Simulation summary

According to scalar-relativistic MP2, the Ru + Bi system (two neutral atoms in free space) (lowest electronic state found, spin-unrestricted) (remark: less sure, as one determinant describes the pair poorly; unlike r2SCAN's) has a difference between the numbers of majority- and minority-spin electrons at 1.3 Å of 1.
At the GGA-PBEsol level, a self-supporting film (orientation (110), thickness 1.2 nm) of cubic CoAl (Pm-3m, #221) (6 atomic layers, 300 K, current along [001], by projection on atomic spheres) shows a ballistic conductance projected onto layer 1 from the top (Al + Co), normalized to the total of 27.2 %, a ballistic conductance projected onto layer 2 from the top (Al + Co), normalized to the total of 13.1 % and a ballistic conductance projected onto layer 3 from the top (Al + Co), normalized to the total of 9.7 %.
At the HSE06-D3(BJ)//r2SCAN+rVV10 level, (dimethylamino)trimethylsilane adsorbed on β-Si₃N₄(0001) covered with Cl (6.0 nm⁻²) and NH (6.0 nm⁻²) (1.50 nm² cell) (remark: not checked against measurements) shows a molecular E_ads, negative for exothermic adsorption of -0.49 eV.
At the LAK level, tetragonal Pt₅TlSi (P4/mmm, #123) (r2SCAN structure) shows a ρλ along the a axis at constant λ of 13.1 ×10⁻¹⁶ Ω m², a (ρ₀λ)_c, constant mean free path of 17.8 ×10⁻¹⁶ Ω m² and a ρ0λ from the directionally averaged conductivity in the constant-mean-free-path approximation of 14.4 ×10⁻¹⁶ Ω m².
According to r2SCAN with HSE06 band edges, the Na interstitial in rutile (TiO₂) (remark: a lower state may be missing; a further charge may be stable) has a max. stable charge state q of 1 e and a lowest thermodynamically stable charge state of 0.00 e.
At the r²SCAN level, a Zn atom (bonded to 4 O; 3.91 Å from the defect) at an O vacancy (charge +2; the missing O was bonded to 2 Ga and 1 Zn; nearest metals Zn at 1.8 Å, Ga at 2.2 Å, Ga at 2.3 Å, Zn at 2.9 Å and Zn at 3.4 Å) in amorphous InGaZnO₄ (remark: not checked against measurements; a learned potential made the glass; without the cell's charged background, about 0.2 eV higher per unit of positive charge; with the core hole its sign may differ) shows an initial-state contribution to the Zn 1s binding energy shift from the average over Zn atoms in the defect-free film of -0.54 eV and an initial-state Zn 1s core-level binding energy shift relative to the same atom in the defect-free structure of -0.18 eV.
At the r²SCAN level, an O vacancy holding one H in amorphous In-Ga oxide (In:Ga = 1:2) (charge 0, with H bonded to In at 1.84 Å, In at 2.05 Å, Ga at 2.19 Å, and 2.64 Å from the nearest O) (remark: a learned potential made the glass) shows a net charge on H by Bader partitioning of -0.46 e.
According to r2SCAN+rVV10 + SOC, a vacancy of S beside a vacancy of S across the layer in free-standing monolayer 1T-PtS2 (remark: an unsure charge correction; such values missed their lab check) has a (+2/+1) double donor level above the valence band of -0.71 eV, a (+2/+1) double donor level below the conduction band of 2.72 eV and a (+2/+1) charge transition level relative to the vacuum level of -7.31 eV.
At the PBE0-D3(BJ) on r2SCAN+rVV10 geometries level, one Cl2 molecule in sp²-bonded amorphous phase of BN (at one cell's lowest site, centred 2.63 Å from the nearest atom of the undisturbed glass, closest contact Cl to N 2.40 Å) (remark: not checked against measurements; the glass is a bond-switching model; for the intact gas, which may also react with the glass) shows an E_sol (vs. free gas, < 0 if bound) of 0.61 eV.
At the ωB97M-V/C-PCM//B3LYP-D4 level, aqueous silicon–silicon bond oxidation in the Si(SiH₃)(OH)₂–SiH₃ cluster model of Si with peracetic acid as the oxidizer (3 further explicit waters, etchant at 1 mol/L, multistep oxidation) (remark: this method missed its lab check) shows an activation free energy at 25 °C (largest rise from the reactants or any earlier minimum) of 86.0 kJ/mol and a base-10 logarithm of the per-bond Eyring rate in s⁻¹ at 25 °C and an etchant concentration of 1 mol L⁻¹ of -2.3.
At the r2SCAN on r2SCAN+rVV10 geometries level, the adsorbed product of the step TaCl5 → TaCl4* + Cl* on bare Mo(110) (coverage 0.89 per nm²) (remark: the product may have lower forms) shows a Φ_(surface+adsorbate) of 4.38 eV.
According to r2SCAN on r2SCAN+rVV10 geometries, a Zr atom (bonded to 4 Cl and H) of intact adsorbed ZrCl4 on H-terminated Si(100)-(2×1) (one H per dimer atom) (coverage 0.85 per nm²) (remark: less sure, as electrons probably drifted into a level that the hole pulls down) has a QTAIM charge of Zr in the presence of the core hole, including the hole's charge of 2.21 e and an extra electrons in the adsorbate's Bader volumes with the core hole relative to the ground state (overestimate of charge transfer) of 0.22.
At the rev-vdW-DF2 level, the reaction AlHCl* → AlH* + Cl* on W(110) (remark: this method missed its lab check) shows an intrinsic activation energy of the surface step, from the adsorbed reactant of 0.46 eV.
According to r2SCAN+rVV10, Pca2₁ HfO₂ ((101) film at -2% biaxial strain, single domain, axis 1 the long one and 3 along the polarization as counted from fluorite) (remark: not checked against measurements) has an e33 of -1.66 C/m2, an e31 of -1.42 C/m2, an e32 of -1.75 C/m2, an e15 of -0.22 C/m2 and an e24 of 0.63 C/m2.
At the transition-state theory on r2SCAN+rVV10 level, the reaction O-H* + HfCl4 → O-HfCl3* + HCl at a full inhibitor layer of bis(dimethylamino)dimethylsilane (bound by SiMe2(NMe2)2 + H* → SiC4H12N* + C2H7N; 1.8 per nm²) on a-Al₂O₃ (7.2 OH/nm²) (1.11 nm² cell, gas at 10 Pa) (remark: not checked against measurements; a lower path may exist; from a constrained structure, not a true saddle; one patch of a glass that a learned potential made; the slab has a lower form; the top may be a constrained point on the way into the layer; with estimated vibrations) shows an Arrhenius activation energy of the surface reaction starting from the adsorbed state at 250 °C of 1.21 eV, a log10 of the first-order pre-exponential factor for reaction of the adsorbed species in s⁻¹ at 250 °C of 14.3, a common logarithm of the forward reaction rate coefficient (per second, from the adsorbed state) at 250 °C of 2.7 and a log10 of the reaction probability at 250 °C of -2.8.
At the r2SCAN on r2SCAN+rVV10 geometries level, a surface Ti atom (bonded to 8 Si, and to Cl and Mo of the adsorbate; level with the adsorbate-free surface's top heavy atom) beside intact adsorbed MoO2Cl2 on bare C54-TiSi2(001) (coverage 0.64 per nm²) (remark: the thin slab distorts; the surface is metastable, as it has a lower form; partly dissociated, with a bond stretched by over 18%; at best metastable, as a reacted form is lower) shows a ground-state Bader charge of Ti of 1.34 e and a QTAIM charge of Ti in the presence of the core hole, including the hole's charge of 0.93 e.
According to DLPNO-CCSD(T)/CBS//B3LYP-D4 plus ωB97M-V/SMD solvation, the aqueous reaction Si(OH)F₂-OH + H₃O⁺ (acid hydrolysis of the Si-O bond) (3 further explicit waters, etchant at 1 mol/L, associative path) (remark: this method missed its lab check; probably too high, as the hydronium must stay beside the bond) has a ΔG of the product complex vs. separated reactants (25 °C) of 32.0 kJ/mol.
According to a collision-limit estimate on CCSD(T)//PBE0-D3(BJ), the gas-phase reaction SnF3(OH) → SnF3 + OH (remark: not checked against measurements) has a log₁₀ of the upper-bound high-pressure-limit rate coefficient in s⁻¹ at 200 °C of -23.0, a log₁₀ of the upper-bound high-pressure-limit rate coefficient in s⁻¹ at 300 °C of -15.9 and a log₁₀ of the upper-bound high-pressure-limit rate coefficient in s⁻¹ at 400 °C of -11.0.
At the PBE0-D3(BJ)/SMD//B3LYP-D4 level, the aqueous oxidation of the Si-Si bond of SiH2(OH)-SiH2SiH3 (a cluster model of silicon) by peracetic acid (3 further explicit waters, etchant at 1 mol/L, multistep oxidation) (remark: this method missed its lab check) shows a Gibbs energy change ΔG for forming the prereaction complex from the separated reactants at 25 °C of 15.8 kJ/mol, a ΔG‡(TS1) relative to separated reactants (Si–O formation + 3 H transfers, 25 °C) of 68.8 kJ/mol, a Gibbs free energy of the intermediate (adduct) relative to the separated reactants at 25 °C of 67.6 kJ/mol, a Gibbs energy at 25 °C of the 2nd TS (forming bond Si–O, breaking bonds Si–Si and O–O) minus that of the separated reactants of 75.4 kJ/mol and a ΔG of the product complex vs. separated reactants (25 °C) of -488.4 kJ/mol.
At the r²SCAN level, Mn diffusing interstitially in ZnO (path: the lowest for long-range travel, charge +2) (remark: a rival form or path lies close; the supercell may bias an open shell's anisotropy; not checked against measurements) shows a migration barrier at a hydrostatic volumetric strain of -1.5% of 0.593 eV, a migration barrier at a hydrostatic volumetric strain of +1.5% of 0.550 eV, a migration barrier Em (ε_biaxial = -2%, (001) plane) of 0.587 eV, a migration barrier Em (ε_biaxial = +2%, (001) plane) of 0.539 eV, a lowest migration barrier over all orientations with uniaxial stress along [100] giving -1% strain of 0.564 eV and a lowest migration barrier over all orientations with uniaxial stress along [100] giving +1% strain of 0.540 eV.
According to r2SCAN+rVV10, a C atom (in C3H8ClOSi; bonded to 2 H, C and Si) of the adsorbed product of the step O-Si(nPr)Cl2* + H2O → O-Si(nPr)Cl(OH)* + HCl (earlier: Si(nPr)Cl3 binds at O-H and loses Cl as HCl) on a-SiO₂ (4.1 OH/nm²) (coverage 0.69 per nm²) (remark: one small patch, and a learned potential made the glass; the surface is metastable, as it has a lower form; the product may have lower forms) has a C-H bond length (min) of 1.09 Å, a longest C–H bond length of 1.10 Å, an interatomic distance between bonded C atoms of 1.54 Å, a r(C-Si) of 1.84 Å and a vertical distance above the highest heavy atom of the adsorbate-free surface of 2.0 Å.
According to CCSD(T)//ωB97X-D3(BJ), the gas-phase ion-pair formation e⁻ + InF3(C2H4) → InF3⁻ + C2H4⁺ + e⁻ (remark: not checked against measurements) has a thermodynamic threshold (T = 0 K) of 8.77 eV.
According to RPBE, the Σ29 (423)[11-2] symmetric tilt grain boundary in L12 Al3Sc (remark: not checked against measurements) has an interfacial work of separation of 1.72 J/m².
At the rev-vdW-DF2//r2SCAN+rVV10 level, the reaction RuCp2 → C10H9Ru* + H* (by C-H scission, on the surface's metal atoms; RuCp2 = bis(cyclopentadienyl)ruthenium) at a full inhibitor layer of acetic acid (bound by AcOH → C2H3O2* + ½ H2; 5.6 per nm²), less one molecule per cell, on TiN (100), bare (1.78 nm² cell) (remark: not checked against measurements; from a constrained structure, not a true saddle) shows a TS energy relative to separated reactants of 0.64 eV, a ΔE‡ (from the adsorbed state) of 1.56 eV and a change in transition-state energy due to the inhibitor (inhibited − uninhibited, most favorable site on each) of -0.19 eV.
According to HSE06 + Boltzmann transport with a constant mean free path, tetragonal SrZn₂Ge₂ (I4/mmm, #139) (r2SCAN structure) (remark: not checked against measurements) has a relative resistivity change in a transverse magnetic field (orbital effect, averaged over three axes, B times mean free path of 100 T nm) of 4.0 %, a relative resistivity change in a transverse magnetic field (orbital effect, averaged over three axes, B times mean free path of 1000 T nm) of 100 %, a longitudinal orbital magnetoresistance Δρ/ρ at Bℓ = 100 T nm, averaged over three axes of 2.0 % and a longitudinal orbital magnetoresistance Δρ/ρ at Bℓ = 1000 T nm, averaged over three axes of 24 %.
According to r2SCAN+rVV10, rock salt Ga0.75Sc0.25N with O on 6.25% of the anion sites and compensating vacancies on 2.08% of the cation sites (stress-free, one quasi-random Ga35Sc12N45O3 cell) has a cell volume divided by the number of cation sites of 19.71 Å^3.
According to r²SCAN, tetragonal (P42/nmc) Hf₀.₂₅Zr₀.₇₅O₂ doped with 3.12 at.% Ge (cation basis) (stress-free, one quasi-random Zr24Hf7GeO64 cell) (remark: not checked against measurements) has an average high-frequency dielectric constant ε∞ of 4.97.
According to ωB97M-V//ωB97X-D3(BJ), the gas-phase dissociation Hf(OMe)4(AsH3)⁺ (rearranged) → Hf(OMe)3(AsH3) + OCH3⁺ (rearranged) (remark: not checked against measurements) has a reaction energy for dissociation at 0 K of 4.99 eV.
At the HSE06 on r2SCAN geometries level, In-doped Si (Fd-3m, 3.12 at.% substitutional In, 1.5×10²¹ cm⁻³) (periodic array of neutral dopants, at the undoped r2SCAN lattice, no spin-orbit coupling) (remark: not checked against measurements) shows a Fermi level position below the valence band maximum of 0.340 eV and a CBM position above EF of 1.249 eV.
According to GGA-PBEsol, brookite TiO₂ alloyed with Zr on the Ti sublattice (2 Zr per 8 formula units) (one quasi-random cell, stress-free) (remark: the same calculation in r2SCAN+rVV10 missed its lab check; these methods wrongly put other TiO2 phases below rutile; the brookite cell's phonons weren't tested) has an energy relative to rutile of -52.0 meV per formula unit.
At the PBEsol (partly with r2SCAN force constants) + T-matrix and Boltzmann transport level, the Fe interstitial in cubic BAs (neutral, 2 unpaired electrons, 1e20 defects/cm³) (remark: the same calculation in r2SCAN missed its lab check; leaves out scattering by the defect's spin or reorientation; from a small supercell, whose images affect the defect strongly) shows an average phonon-defect scattering rate at 1.5 THz due to force-constant changes only of 0.11 ns⁻¹, an average phonon-defect scattering rate at 2 THz due to force-constant changes only of 0.41 ns⁻¹, an average phonon-defect scattering rate at 3 THz due to force-constant changes only of 3.8 ns⁻¹, an average phonon-defect scattering rate at 4 THz due to force-constant changes only of 38 ns⁻¹, an average phonon-defect scattering rate at 6 THz due to force-constant changes only of 60 ns⁻¹ and an average phonon-defect scattering rate at 8 THz due to force-constant changes only of 59 ns⁻¹.
At the scalar-relativistic r2SCAN level, an isolated pair of neutral Zr and Xe atoms (lowest electronic state found, spin-unrestricted) (remark: spin-contaminated, so the true ground state's may differ) shows a difference between the numbers of majority- and minority-spin electrons at 0.6 Å of 0.00, a difference between the numbers of majority- and minority-spin electrons at 1.5 Å of 0.00, a difference between the numbers of majority- and minority-spin electrons at 1.6 Å of 0.00, a difference between the numbers of majority- and minority-spin electrons at 1.8 Å of 2 and a difference between the numbers of majority- and minority-spin electrons at 2 Å of 2.